Simulation summary

| formula | space group | system | method | remark | result | measured |
|---|---|---|---|---|---|---|
| Na$_2$MgH$_4$ | #139 | - | DFT (LDA) | doubtful | average electron effective mass 0.57 m_e | - |
| ordered ZnSe$_{0.2}$Te$_{0.8}$ | #82 | - | DFT-PBEsol | - | optical absorption threshold at 10 per micron 2.430 eV; R at 589 nm 31.42 %; real part of the complex refractive index at 589 nm 3.533; k (589 nm) 0.240; real part of the complex refractive index at 193 nm 1.345; k (193 nm) 2.490 | - |
| C$_2$N$_2$Se | #64 | P = 6 GPa | r²SCAN+D3(BJ) | - | maximum first-shell Se–neighbour separation r$_{max}$ 1.839 Å; volume change -23.33 % | - |
| W$_2$CoPt$_2$Ni | #99 | - | DFT-PBEsol | without LO-TO splitting | highest-frequency Γ mode without LO–TO splitting 240 cm⁻¹ | - |
| hexagonal lutetium oxide | - | - | HSE06+BSE | - | n(589 nm) with excitonic effects 2.178 | Lu2O3 (Ia-3): refractive index = 1.9349 (at 589 nm) |
| diiron silicide (Fe$_2$Si) | #164 | uniaxial [0001] strain of +1.6%, laterally clamped | DFT (LDA) | - | average DOS within approximately ±0.2 eV of the Fermi level 0.656 states/eV per atom; spin polarization near E$_F$ 38.43 %; highest spin moment of any atom 2.448 Bohr magnetons; magnetocrystalline anisotropy energy E$_{MCA}$ (positive favors an easy axis) -0.043 meV per atom; volumetric magnetocrystalline anisotropy K$_{mc}$ (positive for easy axis, negative for easy plane) -0.664 MJ/m³; orbital part of the moment on the most strongly magnetic element 0.016 Bohr magnetons | - |
| SrAgIn | #189 | - | DFT-r2SCAN | - | elastic constant C$_{33}$ 68.74 GPa; elastic constant C$_{44}$ 27.57 GPa; ν$_H$ 0.281; longitudinal sound speed in the polycrystalline material 3.385 km/s; polycrystalline transverse sound velocity 1.869 km/s; θ$_D$ from elastic constants 206.2 K | - |
| NbZrW$_2$C$_4$ | #74 | Imma chemical order, 46% hetero-pairs | r²SCAN+rVV10+SOC | doubtful: it includes the strain energy of another functional's geometry | formation energy -0.38 eV per atom | - |
| 1T-HfS2 | P-3m1 | - | DFT (LDA) | - | average electron effective mass 0.56 m_e | - |
| Y$_4$Cu$_2$ZnGa | #166 | - | DFT-PBEsol | without LO-TO splitting | highest-frequency Γ mode without LO–TO splitting 165 cm⁻¹ | - |
| CaIr$_2$In$_7$ | #139 | - | HSE12s | - | average DOS within approximately ±0.2 eV of the Fermi level 0.471 states/eV per atom | - |
| PtLi | #59 | - | DFT-PBEsol | doubtful | c-axis lattice parameter 5.080 Å | - |
| TiCoGe | #189 | P = 5 GPa | MS1 | - | magnetic moment per atom 0.32 μB/atom | - |
| Ru$_2$Ga$_2$Ge | #164 | - | MACE-MPA-0 (machine-learned potential) | without LO-TO splitting | highest-frequency Γ mode without LO–TO splitting 232 cm⁻¹ | - |
| Sn$_2$ZrS$_4$Te$_2$ | #164 | P = 4 GPa | rev-vdW-DF2 | - | mean atomic volume 23.3 Å³ per atom | - |
| Nb4Mo3Ni2 | P-3m1 | -1.5% uniaxial strain along [1-100] | HISS | - | mean atomic volume 15.4 Å³ per atom | - |